Al3PAsSb (Cm), substitutional Te impurity at the Sb site (Te_{Sb}), 1 out of 6 by DFT-PBEsol (remark: doubtful) → substitution energy E_sub 0.06 eV
α-cristobalite SiO2 (P4_12_12) by DFT-PBEsol → a 5.046 Å, c lattice constant 7.038 Å; vs expt.: a = 4.97, c = 6.93 Å (α-cristobalite, 298 K)